First-principles data

Task: estimate the HSE06 with r2SCAN's spin-orbit shift result for a bilayer with MoSeS on top of SnSe2.
Answer: calculated bandgap of SnSe2 1.45 eV and calculated bandgap of MoSeS 1.94 eV